Computed values

Q: What does CCSD(T)//PBE0-D3(BJ) give for the gas-phase reaction ZrCp(OEt)3 → ZrCp(OEt)2 + OEt (remark: not checked against measurements)?
A: The DH_298 (bond dissociation enthalpy) is 451.1 kJ mol⁻¹.